Computed values

scandium incorporated at one Al lattice site 2.8 Å beneath the RuAl(100) surface (Al-terminated); BEEF-vdW on rescaled rev-vdW-DF2 geometries (remark: the same calculation in rev-vdW-DF2 missed its lab check on pure metals); substitution energy (Sc taken from solid Sc, Al returned to solid Al): 0.24 eV; segregation energy (from the like site 5.8 Å deep, negative if this site is favored): -0.01 eV
transition state of the gas-phase protolysis Rh(hfac)(CO)2 + HI → RhI(CO)2 + Hhfac, singlet path; Hhfac: hexafluoroacetylacetone (enol), hfac: hexafluoroacetylacetonate; ωB97X-D3(BJ); magnitude of the imaginary frequency: 178 cm-1; total Hirshfeld charge on the first reactant's atoms: -0.22 e
reaction Hf(N(CH3)2)Cp(NH)* → Hf(N(CH3)2)CpN* + H* on Hf/N-terminated HfN(100); rev-vdW-DF2 (remark: this method puts whole depositions too far uphill); reaction energy (each species adsorbed separately): 0.38 eV
antipolar orthorhombic (Pbca) HfO₂ doped with 6.25 cat.% In, charge-compensated by oxygen vacancies on 1.56% of the O sites, in-plane lattice fixed to the polar phase's (111) plane at 0% biaxial strain, most stable orientation of this phase, one Hf₃₀In₂O₆₃ special quasirandom structure; r²SCAN+rVV10 (remark: not checked against measurements); energy relative to the polar Pca21 film: -15.8 meV per formula unit
restructured a-Si₃N₄ bearing F and NH, with 3.4 HF nm⁻² adsorbed, 1.16 nm² surface cell; r²SCAN+rVV10 (remark: a rebuilt layer, which a real surface needn't reach; one patch of a glass that a learned potential made); mean Bader charge before the modification (surface Si bonded to 1 F of the added atoms): 3.22 e; mean Bader charge after the modification (surface Si bonded to 1 F of the added atoms): 3.27 e; mean length of the intact back bonds to N before the modification (surface Si bonded to 1 F of the added atoms): 1.718 Å; mean length of the intact back bonds to N after the modification (surface Si bonded to 1 F of the added atoms): 1.720 Å
monoclinic HfO₂(001) hydroxylated to 7.6 bridging OH/nm², reaction O-H* + O-BCl2* → (O)2BCl* + HCl (later ligand exchange; following O-H* + BCl3 → O-BCl2* + HCl; the grafted B is bonded to two O of the surface), 1.06 nm² supercell; r²SCAN+rVV10 (remark: this method missed its lab check on barriers; a lower path may exist; the path ends above the lowest product, and the step's own rise may be far lower; the products lie above the transition state; the saddle covers only part of the step); overall barrier (largest rise from any state to a later one, desorption included): 1.76 eV
germanium (space group Fd-3m) with a substitutional selenium concentration of 1.4×10²¹ atoms/cm³ (3.12 at.%), neutral dopants arranged periodically, fixed undoped r2SCAN cell, without spin-orbit interaction, Ec evaluated at L; TASK on r²SCAN geometries (remark: not checked against measurements; its carriers are neither clearly free nor bound); shift of the valence band edge on doping (aligned at the host's cores): -0.215 eV; spectral weight kept by the valence band edge: 93 %; share of the valence band edge on Se: 3.6 %
iPrOH adsorbed on bare bixbyite In2O3(111), coverage 0.56 × 10¹⁴ cm⁻², molecular state; HSE06-D3//r²SCAN+rVV10; adsorption energy (negative if bound): -1.27 eV
the aqueous equilibrium [Ce(C2H4NO2)2(H2O)5]⁺ + C2H4NO2⁻ ⇌ [Ce(C2H4NO2)3(H2O)3] + 2 H2O, ligand, in any protonation state: glycinate; ωB97M-V/SMD//B3LYP-D4 with 12 explicit outer waters (remark: this method missed its lab check; the method's mean absolute error on like measurements is 2.5 log units); log10 of the binding constant at 25 °C: 0.3; standard Gibbs energy of reaction at 25 °C: -1.5 kJ/mol
4H-SiC, C self-interstitial neighboring O at an interstitial site (Cᵢ–Oᵢ), total spin moment of 0 μB in the +2 charge state and 1 μB in the +1 charge state; HSE06 (remark: such values missed their lab check); emission width at 0 K (electron capture at charge +2): 0.44 eV; emission width at 0 K (hole capture at charge +1): 0.45 eV
amorphous InGaZnO₄ quenched at 270 K/ps, O atom (bonded to 1 In and 2 Ga; 3.13 Å from the defect) at an O vacancy (charge +2; the missing O was bonded to 1 In, 1 Ga and 1 Zn; nearest metals Zn at 1.9 Å, In at 2.2 Å, Zn at 2.5 Å, Ga at 3.1 Å and Zn at 3.4 Å); HSE06 on r²SCAN geometries (remark: such values missed their lab check; a learned potential made the glass; includes a lasting rearrangement of the glass; the sign means little, as η is near 1); quadrupole coupling C_Q of ¹⁷O: -2.80 MHz
low quartz (SiO₂), substitutional S impurity at the O site neighboring H at an interstitial site (S_O–Hᵢ), charge 0, spin 1/2, about C1 symmetry, nucleus: H with 1 S at 2.21 Å, 3 O at 2.40 to 2.48 Å and 1 Si at 2.53 Å, part of the defect and with the most spin; HSE06 (remark: this charge is never the stable one); principal ¹H hyperfine value (smallest in size): 1270 MHz; principal ¹H hyperfine value (middle in size): 1277 MHz; principal ¹H hyperfine value (largest in size): 1284 MHz
zinc-blende InP (F-43m), As on In's site, charge +1, 1 unpaired electron, no free-carrier scattering, 1e20 defects/cm³, 300 K, relaxation-time approximation; HSE06 (partly with r²SCAN force constants) + T-matrix and Boltzmann transport (remark: the same calculation in r2SCAN missed its lab check on dopants that give free carriers; the defect's scattering is probably a little low; leaves out scattering by the defect's spin or reorientation; from a small supercell, whose images affect the defect strongly); phonon frequency (below which 50% of the heat is carried): 0.92 THz; phonon mean free path (below which 50% of the heat is carried): 360 nm
the aqueous cleavage of the Si-H bond of SiH(GeH3)2-H (a cluster model of SiGe) by HF with H3O⁺, 3 further explicit waters, etchant at 1 mol/L, its parts already together, direct path with no adduct; ωB97M-V/SMD//B3LYP-D4 (remark: this method missed its lab check; the change with temperature is unreliable); Gibbs energy barrier at 80 °C (largest rise from the reactants or any minimum reached first): 110.5 kJ/mol; log10 of the Eyring rate per bond in s⁻¹ (80 °C, 1 mol/L of preassociated etchant): -3.5
A-type La₂O₃, substitutional Al impurity at the La site neighboring a substitutional N impurity at the O site (Al_La–N_O), q = 0, S = 1/2, 6-fold coordinated O site with a mean La–O distance of 2.73 Å, approximate Cs symmetry; DD-PBE0 on HSE06 geometries (remark: this charge is never the stable one); net spin on all the Al atoms: 0.00 electrons; net spin on all the La atoms: 0.05 electrons; net spin on all the N atoms: 0.88 electrons; net spin on all the O atoms: 0.07 electrons
Al(CH₃CH(CH₂)CH₃)F* → Al(CH₃CH(CH₂)CH₃)* + F* on the Al-terminated D0_23-ZrAl₃(110) surface; optB88-vdW//rev-vdW-DF2 (remark: the same calculation in rev-vdW-DF2 missed its lab check); activation barrier from the adsorbed reactant: 0.42 eV